Simulation summary

β-Si₃N₄, carbon at an interstitial site (Cᵢ), M_tot = 0 μ_B at q = +2, M_tot = 1 μ_B at q = +1; DD-r²SCAN (remark: such values missed their lab check); emission FWHM at 0 K for electron capture in charge state +2 0.40 eV
wurtzite AlN, calcium-on-aluminum substitution (Ca(Al)), M_tot = 1 μ_B at q = 0, M_tot = 0 μ_B at q = -1; HISS (remark: such values missed their lab check); emission FWHM at 0 K for electron capture in charge state 0 0.58 eV
monoclinic HfO2 [P21/c], Ir on Hf's site, net spin 1 μB at charge -4 and 0 μB at charge -5, in a metastable form at charge -5; DFT (r2SCAN) (remark: one charge is never the lowest (negative U); an unsure charge correction; the host also self-traps holes; such values missed their lab check); PL band width W(0 K) for hole capture by the -5 state 0.49 eV
diamond cubic Si, complex formed by antimony at a substitutional site and selenium at a substitutional site (Sb(Si)–Se(Si)), M_tot = 0 μ_B at q = +1, M_tot = 1 μ_B at q = 0; hybrid DFT (HSE06) (remark: it has rearranged away from the named sites; such values missed their lab check); PL band width W(0 K) for hole capture by the 0 state 0.07 eV
4H-SiC [P6₃mc], tantalum at an interstitial site (Taᵢ), M_tot = 1 μ_B at q = +2, M_tot = 0 μ_B at q = +1; DD-r²SCAN (remark: such values missed their lab check); emission FWHM at 0 K for electron capture in charge state +2 0.32 eV; PL band width W(0 K) for hole capture by the +1 state 0.32 eV
wurtzite GaN, lead-on-gallium substitution (Pb(Ga)), M_tot = 1 μ_B at q = 0, M_tot = 0 μ_B at q = -1; hybrid DFT (HSE06) (remark: such values missed their lab check); PL band width W(0 K) for hole capture by the -1 state 0.44 eV
β-Ga₂O₃ [C2/m], carbon-on-oxygen substitution (C(O)), O site in a shell of 3 Ga, mean radius 1.91 Å, charge states +3 and +2 with net moments of 1 μB and 0 μB respectively, the +2 state being metastable; hybrid DFT (HSE06) (remark: it has rearranged away from the named sites; one charge is never the lowest (negative U); the host also self-traps holes; such values missed their lab check); PL band width W(0 K) for hole capture by the +2 state 0.53 eV
zinc-blende Si₀.₅Ge₀.₅ [F4̄3m], manganese at an interstitial site (Mnᵢ), ordered-alloy cell, N↑ − N↓ equivalent to 5 μB with defect charge +2 and 4 μB with defect charge +1; hybrid DFT (HSE06) (remark: such values missed their lab check); PL band width W(0 K) for hole capture by the +1 state 0.11 eV